DFT results

Compound & Symmetry & Functional & Remark & Result \\
\hline
beta-LiAl & Fd3̄m, No. 227 & r2SCAN & - & intraband plasma frequency 2.64 eV; root-mean-square Fermi velocity 4.96 ×10⁵ m/s; ρ·λ 41.5 ×10⁻¹⁶ Ω m² \\
orthorhombic Ge5 In1 La12 & Immm, No. 71 & r2SCAN & - & ΔHf -0.65 eV atom⁻¹ \\
monoclinic C₄H₁₄ClErO₉ & C2/c, No. 15 & r2SCAN+rVV10 shifted to the HSE06 gap & 4f levels left out & lowest photon energy with direct absorption coefficient α_dir ≥ 1 μm⁻¹ 7.12 eV; calculated onset–gap separation (E_onset − E_gap) 0.17 eV; lowest photon energy with direct absorption coefficient α_dir ≥ 10 μm⁻¹ 7.41 eV; linear absorption coefficient (direct transitions, 589 nm) 0.00 per μm; photovoltaic efficiency limit of a 0.5 μm film from direct optical transitions 0.0 % \\
hexagonal Au1 Ge1 U1 & P6₃/mmc, No. 194 & r2SCAN & - & total DOS at the Fermi energy calculated with SOC 0.93 per eV per atom \\
tetragonal Ga1 Se4 Y5 & I4/m, No. 87 & r2SCAN & - & interband imaginary permittivity ε″ at 0.5 eV 28; interband imaginary permittivity ε″ at 0.75 eV 10; interband imaginary permittivity ε″ at 1 eV 6.0; interband imaginary permittivity ε″ at 1.25 eV 7.8; interband imaginary permittivity ε″ at 1.5 eV 11; interband imaginary permittivity ε″ at 2 eV 7.8 \\
tetragonal Mg2 Sc5 & I4/mmm, No. 139 & r2SCAN & - & real part of the dielectric function at 633 nm -4.6; imaginary permittivity ε″ at 633 nm 17 \\
tetragonal Rh4 Si4 Sr1 & P4₂/nmc, No. 137 & r2SCAN & - & calculated energy band gap 0.00 eV \\
monoclinic Se6 Sn2 Te1 & C2/m, No. 12 & r2SCAN+rVV10 shifted to the HSE06 gap & - & refractive index extrapolated to infinite wavelength 3.64; ion-clamped dielectric constant 13.2; n(589 nm) 3.35; double refraction at long wavelengths 0.362; Δn(589 nm) 0.223; lowest photon energy with direct absorption coefficient α_dir ≥ 1 μm⁻¹ 1.37 eV \\
orthorhombic Co1 Nb1 Rh1 & Cmcm, No. 63 & r2SCAN & - & ΔHf -0.24 eV atom⁻¹ \\
tetragonal Pd7 Zn1 & I4/mmm, No. 139 & r2SCAN & - & interband imaginary permittivity ε″ at 0.5 eV 113; interband imaginary permittivity ε″ at 0.75 eV 63; interband imaginary permittivity ε″ at 1 eV 41; interband imaginary permittivity ε″ at 1.25 eV 31; interband imaginary permittivity ε″ at 1.5 eV 26; interband imaginary permittivity ε″ at 2 eV 18 \\
rhombohedral Dy1 I6 K2 Tl1 & R3, No. 146 & r2SCAN+rVV10 shifted to the HSE06 gap & - & refractive index perpendicular to the c axis at 589 nm 2.04; refractive index at 589 nm for light polarized along c 2.02 \\
tetragonal Cs2 I5 Ti1 & I4mm, No. 107 & r2SCAN+U+rVV10 & - & VB1–VB2 splitting in the spin channel of the VBM 0.43 eV \\
orthorhombic Dy2 Tl1 & Pmmn, No. 59 & r2SCAN & - & nearest-neighbour Dy–Tl distance 3.05 Å; Dy–Dy nearest-neighbor distance 3.18 Å \\
rhombohedral Ag3 Ca2 & R3̄m, No. 166 & r2SCAN & - & N_3d(EF) of Ca in states/(eV·Ca atom) 0.41; N_4d(EF) of Ag in states/(eV·Ag atom) 0.024 \\
Ag7Au2In2Sn & Imm2 & r2SCAN & - & lightness (L*) 84; redness (a*) 4; CIELAB b* (+ yellow, − blue) 2; C* 5 \\
cubic Cr4 Ir1 W1 & F4̄3m, No. 216 & r2SCAN & - & absorption cross section per particle volume (C_abs/V) for a small sphere immersed in water, 400 to 700 nm 9.4 μm²/μm³; absorption cross section per particle volume (C_abs/V) for a small sphere immersed in water, 700 to 1350 nm 2.5 μm²/μm³ \\